Calculations on BePO3F (space group #146) with r2SCAN meta-GGA yield a formation energy per atom of -2.7 eV per atom.
Calculations on KZn4SbAs2 (space group #166) with r2SCAN meta-GGA yield a formation energy per atom of -0.3 eV per atom.
Calculations on ZrSiP2N6 (space group #15) with r2SCAN meta-GGA yield a formation energy per atom of -1.0 eV per atom.
Calculations on Ca2MnO3Cl (space group P4/nmm) with r2SCAN meta-GGA yield a formation energy per atom of -2.7 eV per atom.
Calculations on EuPt5H4 (space group #65) with r2SCAN meta-GGA yield a formation energy per atom of -0.3 eV per atom.
Calculations on BaY2O4 (space group #227) with r2SCAN meta-GGA yield a formation energy per atom of -3.6 eV per atom.
Calculations on CsCu2VS4 (space group #40) with r2SCAN+rVV10 yield a formation energy per atom of -1.0 eV per atom.
Calculations on CaAuIn2 (space group #63) with DFT (PBE) yield a formation energy per atom of -0.5 eV per atom.
With r2SCAN meta-GGA, we obtain for Co2H (space group #58) a formation energy per atom of 0.1 eV per atom.
Calculations on VWC2 (space group #160) with r2SCAN meta-GGA yield a formation energy per atom of -0.3 eV per atom.
With r2SCAN meta-GGA, we obtain for TlCl3 (space group C2/m) a formation energy per atom of -0.9 eV per atom. Measurements on it find a formation enthalpy of -315.2 kJ/mol (298 K).
With r2SCAN meta-GGA, we obtain for Ge4P3H7 (space group #146) a formation energy per atom of 0.1 eV per atom.
With r2SCAN meta-GGA, we obtain for AgAuIn6Bi2 (space group #99) a formation energy per atom of -0.1 eV per atom.
Calculations on LiCuIn2Se4 (space group I-4) with r2SCAN meta-GGA yield a formation energy per atom of -0.8 eV per atom.
Calculations on Cs2AgPdCl5 (space group P4/mmm) with r2SCAN meta-GGA yield a formation energy per atom of -1.4 eV per atom.
With r2SCAN meta-GGA, we obtain for Li2O3(O2) (space group #8) a formation energy per atom of -0.8 eV per atom.